formula; symmetry; theory; result
monoclinic Y₂AgAl₃; Cm; r2SCAN; "yttrium 4d occupation number per atom 2.1; occupied Y 4d band center relative to the Fermi level -1.96 eV; silver 4d occupation number per atom 9.7; occupied Ag 4d band center relative to the Fermi level -5.43 eV; aluminum 3p occupation number per atom 2.4; occupied Al 3p band center relative to the Fermi level -2.52 eV"
trigonal Mg₅O₄(OH)₂; P3̄m1; r2SCAN+rVV10; "oxygen 2p occupation number per atom 5.5; band center ε_2p − E_VBM of occupied O states -2.00 eV; hydrogen 1s occupation number per atom 0.3; band center ε_1s − E_VBM of occupied H states -6.23 eV"
monoclinic V₂Se₃; C2/c; r2SCAN; "vanadium 3d occupation number per atom 3.7; occupied V 3d band center relative to the Fermi level -2.00 eV; selenium 4p occupation number per atom 4.6; occupied Se 4p band center relative to the Fermi level -3.43 eV"
rhombohedral Sc₄IrZn₂Ga; R3̄m; r2SCAN; "scandium 3d occupation number per atom 2.0; occupied Sc 3d band center relative to the Fermi level -2.04 eV; iridium 5d occupation number per atom 8.1; occupied Ir 5d band center relative to the Fermi level -2.95 eV; zinc 3d occupation number per atom 9.9; occupied Zn 3d band center relative to the Fermi level -7.45 eV"
cubic MnRhCuSn; F4̄3m; r2SCAN; "tin 5s occupation number per atom 1.4; occupied Sn 5s band center relative to the Fermi level -8.70 eV; tin 5p occupation number per atom 3.2; occupied Sn 5p band center relative to the Fermi level -4.11 eV"
triclinic C₁₂H₈Br₂CuN₂O₅; P1̄; r2SCAN+rVV10; "carbon 2p occupation number per atom 2.6; band center ε_2p − E_VBM of occupied C states -5.50 eV; oxygen 2p occupation number per atom 4.8; band center ε_2p − E_VBM of occupied O states -3.56 eV; bromine 4p occupation number per atom 5.0; band center ε_4p − E_VBM of occupied Br states -2.74 eV"
orthorhombic C₈H₆Br₃NO; Pca2₁; r2SCAN+rVV10; "carbon 2p occupation number per atom 2.7; band center ε_2p − E_VBM of occupied C states -4.71 eV; hydrogen 1s occupation number per atom 0.7; band center ε_1s − E_VBM of occupied H states -5.79 eV; oxygen 2p occupation number per atom 4.6; band center ε_2p − E_VBM of occupied O states -3.48 eV"
monoclinic PuZrN₂Te; P2₁/m; r2SCAN; "plutonium 6d occupation number per atom 1.8; occupied Pu 6d band center relative to the Fermi level -3.82 eV; plutonium 5f occupation number per atom 5.0; occupied Pu 5f band center relative to the Fermi level -1.70 eV; zirconium 4d occupation number per atom 2.2; occupied Zr 4d band center relative to the Fermi level -3.74 eV"
orthorhombic Cr₄As₃P; Pmm2; r2SCAN; "phosphorus 3p occupation number per atom 3.9; occupied P 3p band center relative to the Fermi level -3.90 eV"
monoclinic Pt₃Zn₇; C2/m; r2SCAN; "platinum 5d occupation number per atom 9.4; occupied Pt 5d band center relative to the Fermi level -3.64 eV; zinc 3d occupation number per atom 10; occupied Zn 3d band center relative to the Fermi level -7.80 eV"
trigonal KFeMo₂O₈; P3̄m1; r2SCAN+U; "potassium 3p occupation number per atom 6.0; band center ε_3p − E_VBM of occupied K states -10.79 eV; iron 3d occupation number per atom 5.5; band center ε_3d − E_VBM of occupied Fe states -5.40 eV; molybdenum 4d occupation number per atom 3.4; band center ε_4d − E_VBM of occupied Mo states -3.43 eV"
cubic TlPd₃O₄; Fm3̄m; r2SCAN; "thallium 6s occupation number per atom 1.4; band center ε_6s − E_VBM of occupied Tl states -4.69 eV; thallium 6p occupation number per atom 0.8; band center ε_6p − E_VBM of occupied Tl states -2.97 eV; palladium 4d occupation number per atom 8.5; band center ε_4d − E_VBM of occupied Pd states -2.26 eV"
orthorhombic Nd₂ZrSe₅; Pnma; r2SCAN; "neodymium 5d occupation number per atom 1.9; zirconium 4d occupation number per atom 2.6; selenium 4p occupation number per atom 4.6; band center ε_4p − E_VBM of occupied Se states -2.55 eV"
rhombohedral SrPb₂US₆; R3; r2SCAN+rVV10; "sulfur 3p occupation number per atom 4.6; band center ε_3p − E_VBM of occupied S states -1.74 eV"
orthorhombic Ba₂CuAu₃; Fmmm; r2SCAN; "barium 5p occupation number per atom 6.0; occupied Ba 5p band center relative to the Fermi level -14.05 eV; copper 3d occupation number per atom 9.9; occupied Cu 3d band center relative to the Fermi level -2.58 eV; gold 5d occupation number per atom 9.8; occupied Au 5d band center relative to the Fermi level -4.64 eV"
tetragonal Hf₅N₄; I4/m; r2SCAN; "hafnium 5d occupation number per atom 2.6; occupied Hf 5d band center relative to the Fermi level -3.62 eV; nitrogen 2p occupation number per atom 4.1; occupied N 2p band center relative to the Fermi level -5.64 eV"